Computed values

ordered Mg0.5Zn0.5Se [P-4m2], Mg_i center, Δμ at the growth limit of lowest defect ΔH_f | r²SCAN+rVV10 with HSE06 band edges (remark: further charges may be stable) | formation energy with Fermi level at valence band top (charge +2) -1.65 eV | formation energy with Fermi level at valence band top (charge +1) 0.72 eV | formation energy with Fermi level at valence band top (charge 0) 2.70 eV
Fe2Sc3Si3(010) [Cmcm], 2 Sc termination above 2 Si | r2SCAN | tensile surface stress averaged over directions 0.6 N/m
CsNO3(11-20) [P3_1], O termination above 2 O and Cs3N3O2, from the bulk band edges | HSE06 | electron affinity 1.71 eV
Bi2TiO5 [Pnma], (001) surface, ending in Bi over O and O, from the bulk band edges | r2SCAN | ionization potential 4.99 eV
Ba3Ge2B6O16(011) [P-1], O termination above O and B | r2SCAN | surface energy 0.62 J/m²
ScSbTe3 [Pnma], H_i center, Δμ at the growth limit of lowest defect ΔH_f | r²SCAN+rVV10 with HSE06 band edges | formation energy with Fermi level in mid gap 1.66 eV
Al2Si2O7 [C2/c], Si_Al center, Δμ at the growth limit of lowest defect ΔH_f | r²SCAN with HSE06 band edges | formation energy with Fermi level at valence band top (charge +1) -2.91 eV | formation energy with Fermi level at valence band top (charge 0) 3.33 eV | formation energy with Fermi level at valence band top (charge -1) 9.71 eV | formation energy with Fermi level at valence band top (charge -2) 16.13 eV | formation energy with Fermi level at valence band top (charge -3) 23.08 eV
wurtzite-derived ZnSiN2, O_N center, crystallographic site 4a located at 0.06, 0.6, 0.35 | r²SCAN with HSE06 band edges (remark: further charges may be stable) | transition level above valence band (+1/-1) 4.67 eV | transition level below conduction band (+1/-1) 0.18 eV